Computed values

Crystal & Space group & Functional & Formation energy [eV atom⁻¹] \\
\hline
magnesium fluorozirconate (MgZrF6) & Imma & r²SCAN & -3.88 \\
VNb3S6 & P6322 & r²SCAN & -1.41 \\
Pt3Ni2Sr & P6/mmm & r²SCAN & -0.51 \\
AgPtF6 & P-1 & r²SCAN & -1.47 \\